Calculated properties

1. α-cristobalite SiO₂(101) surface with a single-silanol density of 4.9 nm⁻², reaction O-H* + Si(nPr)Cl3 → O-Si(nPr)Cl2* + HCl (first ligand exchange), 1.63 nm² cell: transition-state theory on rev-vdW-DF2//r2SCAN+rVV10 (remark: r2SCAN+rVV10 missed its lab check on barriers; a higher saddle may lie on the way) log10 of the rate of crossing the barrier in s⁻¹ (from the gas at 1 Torr, per free site, 100 °C) -6.0, log10 of the rate of crossing the barrier in s⁻¹ (from the gas at 1 Torr, per free site, 200 °C) -5.0, log10 of the rate of crossing the barrier in s⁻¹ (from the gas at 1 Torr, per free site, 300 °C) -4.4, log10 of the rate of crossing the barrier in s⁻¹ (from the gas at 1 Torr, per free site, 400 °C) -3.9, log10 of the rate constant of crossing the barrier in s⁻¹ (from the adsorbed state, 100 °C) 0.1, log10 of the rate constant of crossing the barrier in s⁻¹ (from the adsorbed state, 200 °C) 2.4
2. H-terminated Si(100)-(2×1), one H per dimer atom, etch step (*Si)2(*SiH)GeF + HF(g) → (*Si)2GeF2 + *SiH2 (HF breaking the Ge-Si dimer bond; Ge in place of the reacting Si atom), 1.18 nm² cell: transition-state theory on r2SCAN+rVV10 (remark: this method missed its lab check on barriers) log10 of the rate of crossing the barrier in s⁻¹ (from the gas at 1 Torr, per free site, 25 °C) -14.3, log10 of the rate of crossing the barrier in s⁻¹ (from the gas at 1 Torr, per free site, 250 °C) -6.8, log10 of the rate of crossing the barrier in s⁻¹ (from the gas at 1 Torr, per free site, 600 °C) -2.7, log10 of the rate constant of crossing the barrier in s⁻¹ (from the adsorbed state, 25 °C) -12.0, log10 of the rate constant of crossing the barrier in s⁻¹ (from the adsorbed state, 250 °C) -1.4, log10 of the rate constant of crossing the barrier in s⁻¹ (from the adsorbed state, 600 °C) 4.2